First-principles data

AlN (aluminum nitride) by a thermal average over PBEsol's bands (fitted to HSE06's) → holes' conductivity mass on HSE06's bands 0.961 mₑ